- H2O (water) in Cmc2_1, #36: r²SCAN+rVV10 vibrational free energy (50 K) 235 meV/atom, vibrational free energy (100 K) 234 meV/atom, vibrational free energy (200 K) 228 meV/atom, vibrational free energy (298 K) 218 meV/atom, vibrational free energy (600 K) 168 meV/atom, vibrational free energy (1000 K) 67 meV/atom
- Ag4HgGe2S7 in Cc, #9: r2SCAN meta-GGA vibrational free energy (50 K) 31 meV/atom, vibrational free energy (100 K) 24 meV/atom, vibrational free energy (200 K) -1 meV/atom, vibrational free energy (298 K) -36 meV/atom, vibrational free energy (600 K) -186 meV/atom, vibrational free energy (1000 K) -444 meV/atom
- Sr2AlSbTe5 in Cmc2_1, #36: r²SCAN+rVV10 vibrational free energy (50 K) 19 meV/atom, vibrational free energy (100 K) 12 meV/atom, vibrational free energy (200 K) -17 meV/atom, vibrational free energy (298 K) -58 meV/atom, vibrational free energy (600 K) -228 meV/atom, vibrational free energy (1000 K) -513 meV/atom
- aragonite-type praseodymium borate: r2SCAN meta-GGA vibrational free energy (50 K) 92 meV/atom, vibrational free energy (100 K) 91 meV/atom, vibrational free energy (200 K) 82 meV/atom, vibrational free energy (298 K) 67 meV/atom, vibrational free energy (600 K) -11 meV/atom, vibrational free energy (1000 K) -166 meV/atom